According to DFT (PBEsol), Sc2Pd3Sn2 (R3m) (remark: without LO-TO splitting) has a highest optical phonon frequency at Γ of 230 cm⁻¹. According to DFT-LDA, WZr2Ge2Si4 (C222, orthorhombic) has a density of states N(E) averaged over approximately E_F ± 0.2 eV of 0.245 states/eV per atom.